According to r2SCAN meta-GGA, ordered Ba₀.₅Sr₀.₅Ta₀.₅Nb₀.₅O₃ in F4̄3m has a ΔHf of -3.12 eV atom⁻¹. According to r2SCAN meta-GGA, TaRh₄Al₅ in P4/mmm has a ΔHf of -0.99 eV atom⁻¹. At the DFT (PBEsol) level, PbMgSSe in R3̄m shows a ΔHf of -0.91 eV atom⁻¹. At the DFT (PBEsol) level, Pd2CuSb in Immm shows a ΔHf of -0.31 eV atom⁻¹.